VSe2 (R3m) by r2SCAN+rVV10 -> net spin moment 0.0 μ_B/atom